compound & space group & case & theory & remark & result \\
\hline
peroxide center from intrinsic hole trapping (q = +2) in amorphous indium-gallium-zinc oxide with a metal atom ratio of 1:4:1 & - & on atoms within a few Å of an O site at the top of the valence band, originally bonded to Ga at 1.83 Å, Ga at 1.84 Å, Zn at 1.96 Å, Fermi level at the conduction band minimum, against the perfect film & HSE06 hybrid DFT & a learned potential made the glass; not checked against measurements, and a related check on crystals missed; one site in one model & formation energy (charge +2) 3.78 eV \\
wurtzite aluminum nitride & - & Ga_Al, neutral, averaged over directions & HSE06 (partly with r2SCAN force constants) + T-matrix and Boltzmann transport & the same calculation in r2SCAN missed its lab check & threshold defect concentration (lowering the lattice thermal conductivity at 300 K by 10%) 7.2e+18 cm⁻³; threshold defect concentration (lowering the lattice thermal conductivity at 300 K by 50%) 1.3e+20 cm⁻³ \\
gaseous RuMeCl3⁺ & - & doublet, cation of: trichloro(methyl)ruthenium & ωB97M-V//ωB97X-D3(BJ) & - & electronic energy of the quartet relative to the doublet 0.16 eV \\
CH2CHCHCH2 on Si-terminated tetragonal MoSi2(112) & - & - & rev-vdW-DF2 & this method missed its lab check & adsorption energy (negative if bound) -2.27 eV; formation energy (against CH4(g) and H2(g)) 2.50 eV \\
amorphous phase of In-Ga-Zn-O with 1:3:6 cation stoichiometry & - & O atom (bonded to 2 In and 2 Zn at 1.99 to 2.28 Å), defect-free, quenched sample 2 & r2SCAN meta-GGA & such values missed their lab check; a learned potential made the glass & quadrupole coupling C_Q of ¹⁷O 1.61 MHz; field-gradient asymmetry η 0.45 \\
fluorine interstitial (F_i) in amorphous Ga-Zn oxide with Ga:Zn = 1:2 & - & at a site where it rests at charge -1 as a fluoride ion, with F bonded to Zn at 1.99 Å, Ga at 2.01 Å, Zn at 2.12 Å, Fermi level at the conduction band minimum, against ½F2 & DD-PBE0 & a learned potential made the glass; not checked against measurements; one site in one model & formation energy (charge -1) -3.89 eV \\
H2_i molecule in a-In-Ga-Zn-O at an In:Ga:Zn atomic ratio of 3:1:1 & - & mean over sites beside voids & r2SCAN meta-GGA & a learned potential made the glass; not checked against measurements & lowest single-hop barrier (charge 0, from H2 to one H on metal and a hydroxyl) 0.52 eV; lowest single-hop barrier (charge 0, H2 moves to another place) 1.11 eV \\
amorphous ternary oxide containing indium and gallium in a mole ratio of 3 to 1 & - & O atom (bonded to 3 In and 1 Ga at 1.88 to 2.39 Å), defect-free, quenched sample 2 & LAK on r2SCAN geometries & such values missed their lab check; a learned potential made the glass & quadrupole coupling C_Q of ¹⁷O -2.82 MHz \\
amorphous SiO2 with 4.1 OH per nm², carrying the product of O-H* + Mo(cht)(CO)3 → O-Mo(CO)3(cht·H)* & - & reaction Mo(CO)3(cht·H)* + H2 → MoH(CO)3* + cht·H2, 1.45 nm² cell, gas at 10 Pa & transition-state theory on ωB97M-V//r2SCAN+rVV10 & not checked against measurements; one patch of a glass that a learned potential made; the slab has a lower form & log10 of the net rate per site in s⁻¹, ignoring competing reactions (150 °C) -13.0; log10 of the net rate per site in s⁻¹, ignoring competing reactions (250 °C) -10.1; log10 of the net rate per site in s⁻¹, ignoring competing reactions (350 °C) -8.1; log10 of the net rate per site in s⁻¹, ignoring competing reactions (450 °C) -6.7 \\
amorphous phase of In-Ga-Zn-O with 2:1:3 cation stoichiometry & - & O atom (bonded to 3 In and 2 Zn at 2.09 to 2.44 Å), defect-free, quenched sample 1 & LAK on r2SCAN geometries & such values missed their lab check; a learned potential made the glass; the sign means little, as η is near 1 & quadrupole coupling C_Q of ¹⁷O 0.78 MHz \\
Mg and Ti co-doped wurtzite AlN (8.33% and 8.33% of cation sites, respectively) & - & stress-free, one quasi-random Al40Mg4Ti4N48 cell & DFT (PBEsol) & the same calculation in r2SCAN+rVV10 missed its lab check & optical permittivity perpendicular to c 4.99; optical permittivity along c 5.38 \\
gas-phase dissociation SbH2(OiPr)⁺ → SbH2 + OiPr⁺ (rearranged) & - & - & ωB97M-V//ωB97X-D3(BJ) & not checked against measurements; the ion is at best metastable & dissociation energy at 0 K -0.48 eV \\
fragmentation of gaseous YO(OH) into YO and OH⁻ upon electron capture & - & - & CCSD(T)//ωB97X-D3(BJ) & not checked against measurements & thermochemical threshold energy at 0 K 2.78 eV \\
Ru(tmm)(CO)3 adsorbed on Ru(0001) precovered with 10.1 H per nm² & - & 1.59 nm² cell, tmm: trimethylenemethane & rev-vdW-DF2 & an adsorbed state may be short-lived; the search may have missed a lower arrangement of the layer & shortest bond from adsorbate Ru to surface Ru 2.71 Å; shortest bond from adsorbate C to surface Ru 1.96 Å; longest Ru-C bond length within the adsorbate 2.22 Å; longest C-C bond length within the adsorbate 1.49 Å; longest C-O bond length within the adsorbate 1.19 Å \\
amorphous phase of In-Ga-Zn-O with 1:1:4 cation stoichiometry & - & O atom (bonded to 4 Zn at 1.92 to 2.03 Å), defect-free, quenched sample 2 & HSE06 on r2SCAN geometries & such values missed their lab check; a learned potential made the glass & quadrupole coupling C_Q of ¹⁷O 1.92 MHz \\
InGaZnO4 & P2/m & W on Ga's site, Ga and Zn ordered in rows, charge +3, atom: Ga with 4 O at 1.83 to 1.93 Å, 3.3 Å from the defect & HSE06 ΔSCF on r2SCAN geometries & such values missed their lab check, which had only other elements & core-level Ga 2p binding-energy shift (relative to the perfect crystal) 1.31 eV \\
amorphous HfO2 between TiN(001) electrodes with 5.2 more O per nm² & - & Ti atom (bonded to 5 N at 2.00 to 2.13 Å and 1 F at 2.17 Å; bonded to the added F; 4.1 Å into the electrode from the electrode's outer plane) at interstitial F (2.3 Å into the electrode from the electrode's outer plane) in a stack & r2SCAN ΔSCF & atoms' shifts narrowly missed their lab check; one small model of the interface; the stack has a lower, rebuilt form; includes a wider rearrangement of the stack; atoms move off their sites; a lower structure may be missing & core-level Ti 2p binding-energy shift (relative to the same atom without the defect) -0.09 eV \\
two-atom system of uncharged B and Mn in free space & - & lowest electronic state found, the interaction energy over the bare nuclei's repulsion & scalar-relativistic r2SCAN & not checked against measurements & screening function (0.8 Å apart) 0.0226; screening function (0.9 Å apart) 0.0146; screening function (1 Å apart) 0.00905; screening function (1.1 Å apart) 0.00539; screening function (1.2 Å apart) 0.00290; screening function (1.3 Å apart) 0.00120 \\
vapor-phase elimination of atomic H from AsH2(OH) to give AsH(OH) & - & - & PBE0-D3(BJ)//ωB97X-D3(BJ) & not checked against measurements & bond dissociation energy at 0 K 2.83 eV \\
ruthenium aluminide & Pm-3m, cubic & Cu_Ru & RPBE on r2SCAN geometries & not checked against measurements & solution energy (against bulk Cu and bulk Ru) 0.23 eV \\
monoclinic HfO2, space group P21/c, with Si on 3.12% and Sn on 3.12% of cation sites & - & stress-free, one quasi-random Hf30SiSnO64 cell & HSE06 hybrid DFT & not checked against measurements & mean optical permittivity 4.23 \\
gaseous SnFBr3 & - & name: tribromofluorotin & ωB97M-V//ωB97X-D3(BJ) & not checked against measurements & vertical ionization energy 11.28 eV; adiabatic ionization energy 10.64 eV; vertical electron affinity 1.48 eV; adiabatic electron affinity 2.62 eV; anion vertical detachment energy 3.52 eV \\
cluster of 5 Ir atoms on the bare TaC(100) surface & - & unreacted with the surface & r2SCAN+rVV10 & this method missed its lab check; a larger cell may hold a lower, longer shape & energy of the heaped or upright form less the flat-lying form -0.27 eV \\
gas-phase reaction Zr(OiPr)4 → ZrH(OiPr)3 + Me2CO & - & - & transition-state theory on ωB97M(2)//ωB97M-V & not checked against measurements; the saddle lies below the separated products & log10 of the high-pressure rate constant in s⁻¹ (200 °C) -8.7; log10 of the high-pressure rate constant in s⁻¹ (300 °C) -5.0; log10 of the high-pressure rate constant in s⁻¹ (400 °C) -2.4 \\